Simulation summary

r²SCAN+U gives the calcium actinium molybdenum oxide CaAcMo2O8 (I-4) an effective density of valence states at 300 K of 5.2e+20 per cm³, a distance to the next valence band of its spin of 2.57 eV and a distance to the valence top of the other spin of 2.65 eV.
r²SCAN+U gives LiCr(PO4)(OH) (P-1) an effective density of valence states at 300 K of 2.6e+20 per cm³, a distance to the next valence band of its spin of 0.11 eV and a distance to the valence top of the other spin of 0.98 eV.
r²SCAN+U gives the lead vanadium tungsten oxide PbVWO6 (C2) an effective density of valence states at 300 K of 1.2e+20 per cm³, a distance to the next valence band of its spin of 1.09 eV and a distance to the valence top of the other spin of 0.28 eV.
r²SCAN+U+rVV10 gives the sodium lithium vanadium bromide NaLi2VBr6 (R3) an effective density of valence states at 300 K of 3.9e+20 per cm³, a distance to the next valence band of its spin of 0.10 eV and a distance to the valence top of the other spin of 0.36 eV.